crystal; case; method; remark; core-level F 1s binding-energy shift (relative to F bonded to S in gaseous SF4, 1.66 Å from its heavy neighbour) [eV]; initial-state part of the F 1s shift (relative to F bonded to S in gaseous SF4, 1.66 Å from its heavy neighbour) [eV]; final-state (screening) part of the F 1s shift (relative to F bonded to S in gaseous SF4, 1.66 Å from its heavy neighbour) [eV]
a-HfO2 (6.7 OH/nm²); "F atom (bonded to S; F-S 1.66 Å) of intact adsorbed SF4, coverage 0.84 per nm²"; r2SCAN ΔSCF on r2SCAN+rVV10 geometries; "not checked against measurements; one small patch, and a learned potential made the glass"; -1.21; 0.59; -1.80